Compound & Case & Method & Remark & Band position (harmonic approximation) [cm⁻¹] \\
\hline
α-cristobalite SiO2(101) with 4.9 single silanols per nm² & band of the bend of OH bonded to Si (mixed with the Si-O stretch of OH bonded to Si; the 3rd highest in wavenumber of 3 such; one mode per cell) at the reacting site after the step O-H* + SiMe2(NMe2)2 → O-SiMe(NMe2)2* + CH4, 1.6 nm² cell & r2SCAN+rVV10 & such values missed their lab check in r2SCAN+rVV10; the product may have lower forms & 889 \\
β-Si$_3$N$_4$(0001) with OH and NH coverages of 6.0 and 6.0 nm⁻² & loss peak (mostly the N-H stretch of hydrogen-bonded NH bonded to two Si) in the infrared difference spectrum (after less before, reacting groups only, field normal to the surface, 20 cm-1 line width) of the step O-H* + HfCl4 → O-HfCl3* + HCl, 1.5 nm² cell & r2SCAN+rVV10 & such values missed their lab check in r2SCAN+rVV10; the product may have lower forms & 3406 \\